First-principles data

- second transition state in the aqueous cleavage of the B-O bond of B(OH)2-OPO(OH)2 (a cluster model of borophosphosilicate glass) by water (helped by H3PO4), 3 further explicit waters, etchant at 1 mol/L, associative path; at this point: H transfer: B3LYP-D4/C-PCM boron–oxygen separation along the bond to the leaving group 1.492 Å, unsigned wavenumber of the imaginary mode 386 cm⁻¹
- the first intermediate in the aqueous cleavage of the B-O bond of B(OH)2-OH by H2O2 (keeping its O-O bond), 3 further explicit waters, etchant at 1 mol/L, associative path; at this point: adduct: B3LYP-D4/C-PCM boron–oxygen separation along the bond to the leaving group 1.489 Å
- the second transition state in the aqueous cleavage of the B-O bond of [B(OH)2F-OSiH3]⁻ (a cluster model of borosilicate glass) by water, 3 further explicit waters, in pure water, dissociative path; at this point: B-O forms: B3LYP-D4/C-PCM boron–oxygen separation along the bond to the leaving group 3.439 Å, unsigned wavenumber of the imaginary mode 239 cm⁻¹, incipient B–O bond length 1.973 Å, angle between the forming bond and the leaving-group bond 87 deg
- transition state 3 in the aqueous-phase B–O scission of the B2O3 model cluster B(OH)2-OB(OH)2 by H3PO4, 3 further explicit waters, etchant at 1 mol/L, associative path; at this point: B-O breaks: B3LYP-D4/C-PCM boron–oxygen separation along the bond to the leaving group 1.922 Å, unsigned wavenumber of the imaginary mode 185 cm⁻¹
- gaseous B(OEt)⁺, doublet, cation of: ethoxoboron: ωB97X-D3(BJ) R_B–O 1.211 Å
- the intermediate in the aqueous cleavage of the B-O bond of [B(OH)3-OSiH3]⁻ (a cluster model of borosilicate glass) by H3PO4, 3 further explicit waters, etchant at 1 mol/L, dissociative path; at this point: with the bond broken and nothing in its place: B3LYP-D4/C-PCM boron–oxygen separation along the bond to the leaving group 4.180 Å
- the first intermediate in the aqueous cleavage of the B-O bond of BF2-OSi(OH)3 (a cluster model of borosilicate glass) by HF with H3O⁺, 3 further explicit waters, etchant at 1 mol/L, its parts already together, associative path; at this point: adduct: B3LYP-D4/C-PCM boron–oxygen separation along the bond to the leaving group 1.429 Å
- the second transition state in the aqueous cleavage of the B-O bond of B(OH)2-OSi(OH)3 (a cluster model of borosilicate glass) by H2F3⁻, 3 further explicit waters, etchant at 1 mol/L, associative path; at this point: H transfer: B3LYP-D4/C-PCM boron–oxygen separation along the bond to the leaving group 1.570 Å, unsigned wavenumber of the imaginary mode 557 cm⁻¹
- gaseous B(OH)⁺, doublet, cation of: hydroxoboron: ωB97X-D3(BJ) R_B–O 1.217 Å
- third transition state in the aqueous cleavage of the B-O bond of B(OH)2-OSi(OH)3 (a cluster model of borosilicate glass) by two HF, 3 further explicit waters, etchant at 1 mol/L, its parts already together, associative path; at this point: B-O breaks and 3 H transfers: B3LYP-D4/C-PCM boron–oxygen separation along the bond to the leaving group 1.972 Å, unsigned wavenumber of the imaginary mode 203 cm⁻¹
- second transition state in the aqueous cleavage of the B-O bond of B(OH)2-OSi(OH)3 (a cluster model of borosilicate glass) by H2PO4⁻, 3 further explicit waters, etchant at 1 mol/L, associative path; at this point: H transfer: B3LYP-D4/C-PCM boron–oxygen separation along the bond to the leaving group 1.599 Å, unsigned wavenumber of the imaginary mode 367 cm⁻¹
- intermediate in the aqueous cleavage of the B-O bond of B(OH)2-OSi(OH)3 (a cluster model of borosilicate glass) by HO2⁻ (keeping its O-O bond), 3 further explicit waters, etchant at 1 mol/L, associative path; at this point: adduct: B3LYP-D4/C-PCM boron–oxygen separation along the bond to the leaving group 1.466 Å